Calculated properties

CuZnAsSe4 (No. 82) | r2SCAN+rVV10 with independent particles and HSE06's gap, where absorption reaches 1 per μm (remark: by direct transitions alone, 0.11 eV above the indirect gap) | threshold energy hν for an absorption coefficient of 1 per micron: 1.31 eV
Rb2LiGdCl6 (No. 225) | time-dependent LDA | main EELS peak energy (TDDFT): 21.7 eV
AlGeO3 (P-31m) | DFT-HSE06 | theoretical minimum direct band gap: 5.13 eV
RaMgCl4 (I41/a) | r2SCAN+rVV10 | heat of formation: -2.56 eV per atom
Cs2PdSe2 (No. 71) | DFT-PBEsol | cell volume per atom: 31.1 Å³/atom
Li7Mg4Cu7Sb2 (No. 164) | r2SCAN, from the optical spectrum | plasma frequency of the Drude term: 4.01 eV
Cs2RbKI4 (No. 166) | r2SCAN+rVV10 | theoretical bandgap energy: 4.41 eV
D022 HfGa3 (No. 139) | anisotropic Eliashberg theory in PBEsol | T_c obtained by solving the anisotropic Eliashberg equations: 0.0 K